DFT results

When the (110) surface plane of PdCo₅ (P4/mmm) (film 5.4 angstroms in thickness) is calculated with PBEsol, the nearest-neighbor distance averaged over all atoms is 2.403 Å, the slab thickness d between the centres of the outermost atoms is 3.940 Å and the separation of the closest pair of atoms is 2.336 Å. We ran SevenNet-0 (machine-learned potential) on Y5P4S (I4/m) and found that its Voigt–Reuss–Hill shear modulus is 45.41 GPa, its E_VRH is 116.5 GPa, its stiffness matrix element C11 is 171.0 GPa, its stiffness matrix element C12 is 54.85 GPa, its stiffness matrix element C13 is 41.74 GPa and its stiffness matrix element C33 is 185.7 GPa. When a (0001)-oriented film of Sn₂V (around 7 angstroms thick, outermost tin swapped out for aluminum) is calculated with PBEsol (remark: doubtful), the mean density of states in a window of roughly ±0.2 eV centred on EF is 0.882 states/eV per atom, the spin polarisation of the electronic states near the Fermi level is 27.56 % and the largest on-site spin moment is 2.369 Bohr magnetons. We ran HSE06 on γ-WO₃ (remark: doubtful) and found that its computed largest energy gap near the Fermi level is 2.818 eV and its computed HOMO-LUMO gap is 2.818 eV. As measured, WO3 (P21/c) has a band gap of 2.7 eV. We ran HLE16 on CaSrBa₂S₄ (P2/m) and found that its direction-averaged optical dielectric constant is 3.966 and its n_avg (long-wavelength limit, mean over directions) is 1.992. We ran HISS on CuLaO₃ (P2₁/c) and found that its computed lowest direct band-gap energy E_dir is 3.443 eV and its mh* (harmonic average over directions) is 1.930 m_0. We ran r2SCAN on the (100) surface of CaPdPtGe2 (P4/nmm) (6.5 Å film) and found that its computed electronic band gap is 0.0 eV. When Ag substituting for Zn in ilmenite-type ZnTiO3 (R-3) (1 in 8) is calculated with r2SCAN+D3(BJ)-ATM, the total spin moment ms of the cell is 1 Bohr magnetons and the largest on-site spin moment is 0.449 Bohr magnetons. We ran SCAN on a neutral potassium-site vacancy (V_K) in Li₂KRbSe₂ (P4mm) (supercell of 48 atoms) and found that its computed largest energy gap near the Fermi level is 3.059 eV and its computed HOMO-LUMO gap is 0.000 eV. We ran optB88-vdW on a neutral antimony-site vacancy (V_Sb) in AgBa₂SbO₆ (I4/m) (vs. pure elements, 50 atoms/cell) (remark: doubtful: it includes the strain energy of another functional's geometry) and found that its ΔEf is 9.5 eV. We ran LAK on Fr3KBr2Cl2 (Cmmm) and found that its energy of mixing ΔE_mix (reference states: Fr₃KBr₄ and Fr₃KCl₄, both in space group Cmmm) is 1.195 meV per atom. When a (101̄0)-oriented film of Sn₂Al₃RhSc₃ (roughly 12 angstroms thick, using the ordered phase's crystallographic axes, outermost scandium atoms replaced by zirconium) is calculated with HSE06 (remark: doubtful), the mean density of states in a window of roughly ±0.2 eV centred on EF is 0.222 states/eV per atom. We ran MACE-MPA-0 (machine-learned potential) on Zn₅MgCa₈ (Amm2) and found that its V/N is 29 Å³ per atom. When the (11-20) surface of YSc2S3 (P-3m1) (3.7 Å film) is calculated with HSE12s (remark: doubtful: it includes the strain energy of another functional's geometry), the surface energy is 1.1 J/m². When neutral antisite vanadium on the indium sublattice in InV₄Nb (F4̄3m) (vs. pure elements, 24 atoms/cell) is calculated with SCAN+rVV10 (remark: doubtful: it includes the strain energy of another functional's geometry), the ΔEf is 0.3 eV. We ran r2SCAN+SOC on AgLa₂Si₃ (P6̄m2) (remark: doubtful: it includes the strain energy of another functional's geometry) and found that its ΔEf is -0.7 eV per atom.